Simulation summary

tetragonal CuAl₂ [I4/mcm], random substitution of aluminum by tungsten, concentration 18% on the aluminum sublattice, 11.9 per 100 sites overall | PBEsol (remark: a cell changed shape, which a film might not allow) | typical distance from W to the nearest W 2.63 Å | typical distance from W to the nearest Cu 2.62 Å | typical distance from W to the nearest Al 2.63 Å | typical distance from Cu to the nearest Cu 2.36 Å | typical distance from Cu to the nearest Al 2.47 Å | typical distance from Al to the nearest Al 2.72 Å